cubic Fr2MoCl6 [Fm-3m]
functional: HSE06
sizes of the largest moments within atomic spheres (Mo): 1.40 μB

tetragonal Sc2ZrGa9 [P4/mmm]
functional: r²SCAN
interband ε2 (0.5 eV): 73
interband ε2 (0.75 eV): 29
interband ε2 (1 eV): 21
interband ε2 (1.25 eV): 22
interband ε2 (1.5 eV): 28
interband ε2 (2 eV): 31

monoclinic C7H5Cl2NO [Cc]
functional: r2SCAN+rVV10
distance to the next valence band: 0.04 eV

NaSrTbCl6 [P-31c]
functional: r2SCAN+rVV10
quadrupole coupling size (Sr): 5.08 MHz
highest NQR line (Sr): 0.847 MHz
field gradient Vzz (Cl): 4.12 ×10²¹ V/m²
field gradient's asymmetry (Cl): 0.81
quadrupole coupling size (Cl): 8.15 MHz
highest NQR line (Cl): 4.50 MHz

tetragonal MgZn2MnS4 [I-42m]
functional: r²SCAN
largest spin moment within a sphere: 4.19 μB

triclinic SrAgP3O9 [P-1]
functional: r²SCAN
elastic constant (C24): -0.4 GPa
elastic constant (C25): -0.8 GPa
elastic constant (C26): -4.9 GPa
elastic constant (C34): 1.7 GPa
elastic constant (C35): 8.6 GPa
elastic constant (C36): -2.1 GPa

ThHfN2Te [P21/m]
functional: HSE06
calculated least direct gap: 2.35 eV
calculated band gap with spin-orbit coupling: 2.03 eV
calculated least direct gap with spin-orbit coupling: 2.25 eV

monoclinic Lu4Sc2C3S3 [C2/c]
functional: r²SCAN
nearest neighbours (Sc–C): 2.34 Å
nearest neighbours (Lu–C): 2.41 Å
nearest neighbours (Sc–S): 2.72 Å